First-principles data

r²SCAN predicts that Ag2CaPbCl6 (space group R3) (remark: doubtful) has a harmonic mean of the directional hole effective masses of 1.526 m0.
PBEsol predicts that Nb2WO8 (space group Cm) (remark: doubtful: two programs disagree under PBEsol) has a harmonic mean of the directional hole effective masses of 2.118 m0.
LDA gives YAgS2 (space group P2/m) a harmonic mean of the directional hole effective masses of 0.405 m0.
HLE16 predicts that Rb2KI3 (space group P-3m1) has a harmonic mean of the directional hole effective masses of 2.216 m0.
PBEsol gives LaScInN3 (space group Imm2) (remark: doubtful: the gap is so narrow that the bands may be inverted) a harmonic mean of the directional hole effective masses of 0.617 m0.
r²SCAN+rVV10 gives MnNi2O6 (space group P-31m) (remark: doubtful) a harmonic mean of the directional hole effective masses of 3.196 m0.
LDA predicts that Cs2SrMg2S4 (space group C2/m) (remark: doubtful) has a harmonic mean of the directional hole effective masses of 0.970 m0.
LDA gives Tl3SbSe3 (space group R3m) a harmonic mean of the directional hole effective masses of 0.250 m0.
PBEsol gives Al2SSe2 (space group Cc) (remark: doubtful) a harmonic mean of the directional hole effective masses of 0.750 m0.
mTASK predicts that RbBeAs (space group P-6m2) (remark: doubtful) has a harmonic mean of the directional hole effective masses of 0.360 m0.
r²SCAN+D4 gives BeZn3SeTe3 (space group Amm2) a harmonic mean of the directional hole effective masses of 0.272 m0.
TM predicts that WSnS2Te2 (space group C2) has a harmonic mean of the directional hole effective masses of 0.520 m0.